DFT results

## L12 ScIn3 (Pm-3m), (111) surface, 7.7 Å film
DFT (r2SCAN) results
work function: 4.06 eV

## Sb4S3Te3, bromine substituting for sulfur (Br_S) (5-fold site) in a sheet, 1 in 6
DFT-PBE results
remark: doubtful
total spin moment ms of the cell: 0.313 Bohr magnetons
largest single-site spin moment (m_max): 0.020 Bohr magnetons

## Li2GaAlO4 (C2/m), (010) surface, 4.3 Å film
HSE06@PBE results
CBM depth below vacuum: 2.96 eV

## SnGe2Te3 (010) (Cm, No. 8), 6.5 Å film
DFT-PBE results
calculated energy gap: 0.55 eV

## Bi3SbTe6, neutral vacant bismuth site (Va_Bi) (site 1 of 3) in a sheet, 20-atom cell
PBEsol+D3 results
remark: doubtful
total spin moment ms of the cell: 0.333 Bohr magnetons
largest single-site spin moment (m_max): 0.057 Bohr magnetons

## TlMgCl3 (P63/mmc)
DFT-PBEsol results
hole eff. mass (directional harmonic avg.): 1.661 m0

## PdBr2 (C2/c)
PBE+D3(BJ) results
calculated maximum bandgap in the neighbourhood of the Fermi energy: 0.493 eV
calculated gap between the highest occupied and lowest unoccupied levels: 0.493 eV

## LiBaGaP2 (I-4m2, No. 119)
DFT-PBEsol results
unit-cell parameter a: 3.967 Å
c-axis length: 13.05 Å
mass density: 4.464 g/cm^3
mean distance to the closest neighbouring atom: 2.632 Å
minimum atomic pair distance r_min: 2.454 Å

## YSc2InN4 (I-4m2), neutral N vacancy (next to 1 In, 3 Sc and 2 Y), 32-atom cell, from the pure elements
DFT-PBE results
formation energy E_f: 2.77 eV

## LaLuN2 (P4/mmm, No. 123)
hybrid DFT (HSE06) results
remark: doubtful: it includes the strain energy of another functional's geometry
E_mix (ref. LuN and LaN, both Fm-3m): 194.9 meV atom⁻¹

## WRuN (P4/nmm, No. 129)
DFT (r2SCAN) results
electronic density of states near the Fermi level (within about 0.2 eV): 0.676 states/eV per atom

## Na4Mg2Se3S (Fmm2, No. 42)
DFT-PBEsol results
mean atomic volume: 26.9 Å³ per atom